Calculated properties

the aqueous scission of the silicon–oxygen bond in Si(OSiH$_3$)$_2$(OH)-OH (a molecular model for SiO$_2$) by HF in the presence of H$_3$O⁺ (reactants plus 3 explicit H2O, preformed etchant complex conc. 1 M, associative mechanism) was studied in ωB97M-V/C-PCM//B3LYP-D4 (remark: this method missed its lab check), where its activation free energy at 25 °C (largest rise from the reactants or any earlier minimum) equals 78.1 kJ mol⁻¹ and its lg(k/s⁻¹) per bond from Eyring theory at 25 °C and c(preassociated etchant) = 1 mol/L equals -0.9.

Within HSE06 on r2SCAN+rVV10 geometries, zinc blende AlN with Zn on 8.33% of the cation sites and O on 8.33% of the anion sites (stress-free, one quasi-random Al44Zn4N44O4 cell) (remark: not checked against measurements) is found to have an energy difference from the wurtzite phase, E − E$_{wurtzite}$ of 40.7 meV per formula unit.

wurtzite AlN with Mg on 16.7% of the cation sites and Si on 16.7% of the cation sites ((0001) film at +3% biaxial strain, one quasi-random Al32Mg8Si8N48 cell) was studied in r²SCAN (remark: the same calculation in r2SCAN+rVV10 missed its lab check), where its high-frequency relative permittivity ε$_∞$ perpendicular to c equals 4.32 and its optical dielectric constant along the c-axis equals 4.43.

Within r²SCAN, monoclinic HfO$_2$ (P21/c) alloyed with Mg and Ta at 6.25% and 12.5% of the metal sites, respectively (stress-free, Hf$_{26}$Ta$_4$Mg$_2$O$_{64}$ SQS supercell, one configuration) (remark: not checked against measurements) is found to have a shortest pseudocubic lattice parameter of 5.088 Å, an intermediate-length cell edge in the pseudocubic setting of 5.156 Å and a pseudocubic long-axis length of 5.276 Å.

substrate-free 1L 2H-WSe$_2$ with one Li adatom was studied in HSE06 (remark: such sites, shapes and spins missed their lab check), where its Li height above the top atomic layer in charge state 0 equals 1.48 Å, its Bader charge of the Li atom in charge state 0 equals 0.89 e, its M$_{tot}$ (spin only, q = -1) equals 0.0 Bohr magnetons, its separation between the Li atom and its closest neighbour, Se, for q = -1 equals 2.43 Å, its Li height above the top atomic layer in charge state -1 equals 1.48 Å and its Bader charge of the Li atom in charge state -1 equals 0.88 e.

solid Cu(C7H11N2)(C5H12Si) (C7H11N2 has SMILES CC([NH-])=CC1=NCCC1, C5H12Si has SMILES C=C[Si](C)(C)C) (molecular crystal, space group P21/c, 4 formula units per primitive cell) was studied in r2SCAN+rVV10//rev-vdW-DF2 (remark: the same calculation in rev-vdW-DF2 missed its lab check on differences between like compounds), where its ΔE$_{sub}$ (static, no vibrations) equals 116.0 kJ mol⁻¹ and its ΔH$_{sub}$(298 K) equals 111.2 kJ mol⁻¹.

Within r2SCAN-D4/SMD//B3LYP-D4 with no outer waters, the aqueous conversion of [Co(OH)3(H2O)3] (octahedral, singlet) to [Co(OH)3(H2O)] (tetrahedral, quintet) (balancing H2O in the liquid state) (remark: not checked against measurements) is found to have a ΔG° at 25 °C of -11.0 kJ mol⁻¹.

An O atom (bonded to 1 In and 3 Zn; 3.04 Å from the defect) at an O vacancy (charge +2; the missing O was bonded to 2 In and 2 Zn; nearest metals Zn at 2.0 Å, Zn at 2.4 Å, In at 2.4 Å, In at 2.7 Å and Zn at 3.0 Å) in amorphous multicomponent oxide with In, Ga and Zn cations in a mole ratio of 5:1:6 was studied in r²SCAN (remark: not checked against measurements; a learned potential made the glass; without the cell's charged background, about 0.2 eV higher per unit of positive charge; with the core hole its sign may differ), where its O 1s binding energy shift without final-state effects, relative to the O average in the defect-free film equals 0.23 eV and its O 1s binding energy shift in the initial-state approximation, relative to the same atom without the defect equals -0.19 eV.

Within PBEsol + defect scattering theory, a rhodium-site vacancy ($\mathrm{V_{Rh}}$) in RhSi (P2$_1$3, #198) (remark: not checked against measurements; only the initial slope, as a whole at.% may add far less) is found to have a residual resistivity increase per at.% of defects, dilute limit of 95.2 μΩ cm per at.%.

Within r2SCAN+rVV10, wurtzite GaN with Lu on 8.33% of the cation sites ((0001) film at +3% biaxial strain, one quasi-random Ga44Lu4N48 cell) is found to have a mean basal-plane Born effective charge of Ga (⊥ c) of 2.70 e, an average Born effective charge of Ga along the c axis of 2.80 e, a mean basal-plane Born effective charge of Lu (⊥ c) of 2.77 e, an average Born effective charge of Lu along the c axis of 3.38 e, a mean basal-plane Born effective charge of N (⊥ c) of -2.71 e and an average Born effective charge of N along the c axis of -2.85 e.

A surface Si atom (bonded to 2 F and 2 O; 1.3 Å below the surface's top heavy atom; one of 7 alike) of α-quartz SiO2(0001) with 9.7 F per nm² was studied in r2SCAN on r2SCAN+rVV10 geometries, where its ground-state Bader charge of Si equals 3.26 e and its final-state Bader charge of Si, including the core-hole charge equals 3.58 e.

Within PBEsol, fcc Rh Σ5 (001) twist grain boundary containing Si (1 solute atom per 0.72 nm²) (remark: the same calculation in r2SCAN missed its lab check) is found to have an E$_{seg}$ at the most favorable segregation site, relative to a substitutional site in bulk Rh (negative if bound) of -0.57 eV.